With HSE06, we obtain for Zn on La's site in hexagonal La2O3 (P-3m1) (charge -2, spin 1/2, about Cs symmetry, nucleus: La with 7 O at 2.38 to 2.74 Å, 5.51 Å from the atom with the most spin, mean of 2 alike) (remark: this charge is never the stable one; the isotropic part lacks core polarization) a ¹³⁹La isotropic hyperfine coupling constant of 24.4 MHz and an anisotropic ¹³⁹La hyperfine coupling constant b (A∥ = a + 2b) of 1.11 MHz.